When a top La atom (originally bonded to 9 F) carrying 3 H (the surface has 3 F fewer) on (0001) LaF3 (1.33 nm^2 surface supercell) is calculated with r2SCAN+rVV10, the Bader charge of the La atom is 2.21 e, the total Bader charge of the ligands is -1.84 e, the outward displacement of the La atom is -0.07 Å, the length of the La atom's shortest bond to the surface is 2.40 Å and the number of the La atom's remaining bonds to the surface is 6.